r²SCAN run on GeSi7 in P-43m finished: phonon thermal conductivity κph in the direction where it is highest, from the Boltzmann equation with r2SCAN at room temperature = 68.61 W/m·K, r2SCAN gain in phonon thermal conductivity at room temperature with all elements monoisotopic = 11.41 %
G0W0@r2SCAN run on orthorhombic Ca2Ge, start: r²SCAN, carriers: holes finished: minimum directional hole effective mass (G₀W₀) = 0.17 mₑ, maximum directional hole effective mass (G₀W₀) = 2.24 mₑ, assured DOS mass md* for holes from G₀W₀ = 0.77 mₑ, hole complexity factor (G0W0) = 2.5, assured p-type complexity factor calculated with G0W0 = 2.5